Simulation summary

Cu2MoO4 (Pn-3m) was studied in hybrid DFT (HSE06), where its calculated band gap E_g equals 4.02 eV.